{"formula": "Mg2NiIn8", "sg": "P4/mmm", "case": "neutral C interstitial, 33-atom cell, from the pure elements", "xc": "r2SCAN meta-GGA", "defect formation enthalpy ΔH_f [eV]": 2.53}
{"formula": "Hf5TiN5", "sg": "C2/m", "case": "neutral N vacancy (site 3 of 3), 33-atom cell", "xc": "r2SCAN meta-GGA", "electronic density of states near the Fermi level (within about 0.4 eV) [states/eV per atom]": 0.409}
{"formula": "barium tungsten oxide", "sg": "C2/c, monoclinic", "case": "Co_W center, 1 in 4", "xc": "BLYP", "remark": "doubtful: it includes the strain energy of another functional's geometry", "substitution energy [eV]": 8.62}
{"formula": "Pd2AuZn", "sg": "Fm-3m, cubic", "case": "(1 1 0) surface plane, 8.8 Å film", "xc": "r2SCAN meta-GGA", "surface energy γ [J/m^2]": 1.25}
{"formula": "Ru2Al3", "sg": "I4/mmm, tetragonal", "case": "Ga_Ru center, 1 in 18", "xc": "DFT (PBEsol)", "remark": "doubtful", "substitution energy [eV]": 1.35}
{"formula": "Ag4CuZn5", "sg": "P4/mmm, tetragonal", "case": "(1 1 0) surface plane, 4.2 Å film", "xc": "r2SCAN meta-GGA", "surface energy γ [J/m^2]": 1.01}
{"formula": "SnNi2Se2S", "sg": "C2/m, monoclinic", "xc": "r2SCAN meta-GGA", "ΔH_f [eV/atom]": -0.35}
{"formula": "Ca4Pd2N", "sg": "I4/mmm, tetragonal", "case": "(1 0 0) surface plane, 4.7 Å film", "xc": "rev-vdW-DF2", "workfunction [eV]": 2.79}